Simulation summary

| Formula | Space group | Method | Remark | Alloy formation enthalpy from the P-3 parent compounds SrAl2Ge2O8 and SrIn2Ge2O8 [meV/atom] |
|---|---|---|---|---|
| SrAlInGe2O8 | P3 | DFT (PBEsol) | doubtful: the cell and its end members may not have kept one structure | 22.24 |